| compound | space group | case | measured | functional | result |
|---|---|---|---|---|---|
| (100) Fr4RbBr5 surface | Immm, No. 71 | film thickness 10.2 Å | - | HSE | calculated E_gap 4.57 eV |
| Bi3SbS2Se2Te2 | Pm, No. 6 | - | - | r²SCAN+D3(BJ) | calculated E_gap 0.57 eV |
| MgCd3Se3Te | P3m1, No. 156 | - | - | OFR2 | electron effective mass 0.11 mₑ |
| Ga4PAs2Sb | P3m1, No. 156 | antimony-site tin (site 1 of 2), 1-in-6 replacement | - | HSE | calculated energy gap between occupied and unoccupied states 0.000 eV |
| AgBC4N4 | P-43m | Ga substituting for N, 1 in 16 | - | r²SCAN+D3(BJ) | total magnetization of the cell 2 Bohr magnetons; largest local spin magnetic moment μ_spin 0.808 Bohr magnetons |
| YTaO4 | I41md | - | YTaO4 (phase not stated): optical gap 5.0 eV (luminescence excitation spectrum) | rMS-RPBEl | calculated E_gap 3.60 eV |
| Ti2VO6 | C222, No. 21 | vanadium-site palladium, 1-in-4 replacement | - | GGA-PBEsol | ΔE_sub 4.99 eV |
| TiNb3Ga2 | - | (010) slab, slab thickness of about 13 Å, indexed in the ordered cell, Ga atoms nearest the surface replaced with Zn | - | r²SCAN | calculated E_gap 0.00 eV |
| (100) BaAl2Te4 surface | P4/nbm, No. 125 | film thickness 12.7 Å | - | BEEF-vdW | electron affinity 3.77 eV |
| Ni5GeSi | P4/mmm | neutral Ni vacancy (11-fold site), 28-atom cell | - | r²SCAN | DOS within ~0.4 eV of EF 0.441 states/eV per atom |
| (010) La3Al3Si surface | Imm2, No. 44 | film thickness 6.6 Å | - | r²SCAN+SOC | vacuum work function 3.34 eV |
| T′-La2CuO4 | I4/mmm | Sb substituting for Cu, 1 in 5 | - | PET-OMat-S (machine-learned potential) | ΔE_sub -0.67 eV |